First-principles data

Calculations on the complex of TiH₃F with SiH₃F formed when TiH₂F₂ and SiH₄ exchange ligands in the gas phase (total electron spin 0) with ωB97X-D3(BJ) yield a scissile Ti–F bond distance of 3.72 angstrom, a Mayer bond index of the Ti-F bond that the reaction cleaves of 0.02, a scissile Si–H bond distance of 1.75 angstrom, a Mayer bond index of the Si-H bond that the reaction cleaves of 0.41, a Ti–H distance (bond formed in the reaction) of 1.75 angstrom and a Mayer bond order (MBO) of the Ti–H bond created during the reaction of 0.51.